Calculated properties

compound; symmetry; system; method; result; measured
KBe₂BO₃F₂; R32; -; DFT (PBEsol); conduction-band effective mass 0.58 m0; -
PbFCl-type BiOBr; -; +1.5% uniaxial strain parallel to [100]; HSE03; theoretical min. direct gap 2.999 eV; unstrained BiOBr (P4/nmm): smallest direct gap 3.0 eV (293 K, optical absorption)
FeIr₂Ni₄Ge; P4/mmm; -; MACE-MPA-0 (machine-learned potential); lowest zone-centre optic mode frequency (negative when imaginary) 71.33 cm⁻¹; -
ZrTi₂N₃; Immm; -2% isotropic strain within the (001) plane; MACE-MPA-0 (machine-learned potential); "energy difference ΔE with respect to the unstrained lattice 12.07 meV atom⁻¹; average in-plane normal stress (+ tensile, − compressive) -9.413 GPa"; -